A neutral Sn vacancy defect in ordered Sn0.125Ge0.625Si0.25 in P3m1 (32-atom cell, μi = μi(pure element)) was studied in PBEsol (remark: doubtful: it includes the strain energy of another functional's geometry), where its formation energy equals 2.1 eV.

Within PBE+D3, neutral Sb on the P site in Ga3P2Sb in I-4m2 (30-atom cell, μi = μi(pure element)) (remark: doubtful: it includes the strain energy of another functional's geometry) is found to have a formation energy of 0.8 eV.

A neutral Zr vacancy defect (site 1 of 2) in ordered Hf0.25Zr0.75O2 in I-42m (24-atom cell, μi = μi(pure element)) was studied in LDA, where its formation energy equals 17.5 eV.

A neutral Bi vacancy defect in BiSc2InN4 in P4/mmm (32-atom cell, μi = μi(pure element)) was studied in SevenNet-0 (machine-learned potential), where its formation energy equals -1.7 eV.

A neutral Se-on-Te antisite in Al2TeSe in R3m (52-atom cell, from the pure elements) was studied in PET-OMat-S+D3(BJ) (machine-learned potential), where its formation energy equals -0.9 eV.

Within PBEsol, a neutral Si vacancy defect in SiC in P63/mmc (supercell of 48 atoms, under carbon-rich conditions) is found to have a formation energy of 3.1 eV.

Within PBEsol, a neutral Sn interstitial in AgSn2 in Fm-3m (24-atom cell, Ag-rich) (remark: doubtful: it includes the strain energy of another functional's geometry) is found to have a formation energy of 0.4 eV.

Within PBE, a neutral Zn vacancy defect (site 3 of 3) in MgCd2Zn3O6 in P3m1 (36-atom cell, μi = μi(pure element)) is found to have a formation energy of 5.2 eV.

Within LDA, neutral Cd on the P site (next to 1 Cd and 3 Si) in CdSiP2 in P3m1 (36-atom cell, μi = μi(pure element)) is found to have a formation energy of 1.0 eV.

Neutral As on the P site in Al3PAs2 in P3m1 (24-atom cell, μi = μi(pure element)) was studied in PET-OMat-S+D3(BJ) (machine-learned potential), where its formation energy equals 0.3 eV.

Within PET-OMat-S (machine-learned potential), a neutral Al interstitial in Ga2AlAs3 in P-4m2 (24-atom cell, from the pure elements) is found to have a formation energy of 2.6 eV.

Within PBE, neutral Zn on the vanadium site in ZnV2O6 in C2 (36-atom cell, μi = μi(pure element)) is found to have a formation energy of 9.4 eV.

Within MACE-MPA-0 (machine-learned potential), a neutral Fe vacancy defect in KFe2As2 in I4/mmm (25-atom cell, μi = μi(pure element)) is found to have a formation energy of 0.7 eV.

A neutral Sr vacancy defect in Sr2HfRuO6 in I4/m (30-atom cell, μi = μi(pure element)) was studied in PBEsol (remark: doubtful), where its formation energy equals 6.3 eV.

Within PBEsol, a neutral Zn vacancy defect in MgZnSn2O6 in R3 (40-atom cell, μi = μi(pure element)) is found to have a formation energy of 6.4 eV.

A neutral Se vacancy (site 3 of 4) in Cd4ZnSe4Te in Cm (30-atom cell, from the pure elements) was studied in PBE, where its formation energy equals 2.7 eV.

Within SevenNet-l3i5 (machine-learned potential), a neutral Nb vacancy in KNbO3 in Amm2 (30-atom cell, from the pure elements) is found to have a formation energy of 12.1 eV.

Within LDA, a neutral Ti vacancy defect in ordered Zr0.5Ti0.5N in R-3m (28-atom cell, μi = μi(pure element)) (remark: doubtful: it includes the strain energy of another functional's geometry) is found to have a formation energy of 3.9 eV.

A neutral Ag vacancy defect in AgCuAs2S2 in Pmn21 (24-atom cell, μi = μi(pure element)) was studied in PBEsol (remark: doubtful: it includes the strain energy of another functional's geometry), where its formation energy equals 0.3 eV.

A neutral Si vacancy defect in NiSi2 in I4/mcm (+0.8% biaxial (001) strain, 24-atom supercell, Si-rich conditions) was studied in PBEsol, where its formation energy equals 0.6 eV.

Within PBE+D3, a neutral Al vacancy defect in rhombohedral BiAlO3 (40-atom cell, μi = μi(pure element)) (remark: doubtful: it includes the strain energy of another functional's geometry) is found to have a formation energy of 10.2 eV.

Within PBEsol+D3, a neutral N vacancy defect in Ge3N4 in I-43d (supercell of 28 atoms, under germanium-rich conditions) (remark: doubtful: it includes the strain energy of another functional's geometry) is found to have a formation energy of 2.4 eV.

Within PBEsol, a neutral O vacancy defect (next to 1 Al and 1 Ga) in In2GaAlO6 in R3 (40-atom cell, μi = μi(pure element)) is found to have a formation energy of 5.0 eV.

Within PBE+D3(BJ), a neutral N self-interstitial in GeSi2N4 in Cc (28-atom cell, μi = μi(pure element)) (remark: doubtful: it includes the strain energy of another functional's geometry) is found to have a formation energy of 4.0 eV.